First-principles data

* ScTi7 [P-6m2]: DFT-LDA density of states within about 0.4 eV of the Fermi level 1.141 states/eV per atom, energy of mixing from Ti and Sc in the P63/mmc structure 23.54 meV/atom